Calculated properties

TaSi2 [P3112], Ru substituting for Si, 1 in 18; HSE06 hybrid DFT; average DOS within approximately ±0.4 eV of the Fermi level: 0.303 states/eV per atom
BaAu2P4 [Fddd, no. 70], substitutional antimony on the phosphorus site (Sb_P), 1-in-16 replacement; HSE06 hybrid DFT (remark: doubtful: it includes the strain energy of another functional's geometry); substitutional energy: 0.49 eV
VSn2 [P6422]; HSE06 hybrid DFT; net magnetization: 0.34 μB per atom
(11-20)-oriented HgZn3S4 surface [P3m1, no. 156], 3.9 Å thick film; DFT-LDA; valence band maximum below the vacuum level: 6.13 eV
(100)-oriented Pb3Sn2SeTe4 surface [I4/mmm, no. 139], 8.9 Å thick film; r2SCAN+rVV10; electron affinity (EA): 3.95 eV
Ag2GaAl6 [C2/m], neutral C interstitial, 27-atom cell; r2SCAN meta-GGA; displacement d_max of the most displaced host atom: 0.259 angstrom
V4SiSb2 [I4/mcm]; r2SCAN meta-GGA; unit-cell parameter a: 9.856 angstrom; cell parameter along the c axis: 4.646 angstrom; density ρ: 6.996 g/cc; average distance from each atom to its closest neighbor: 2.512 angstrom; minimum atomic pair distance r_min: 2.323 angstrom
BiInSb2Te6 [Pm]; SevenNet-0+D3(BJ) (machine-learned potential) (remark: without LO-TO splitting); ω_max(Γ): 155 cm^-1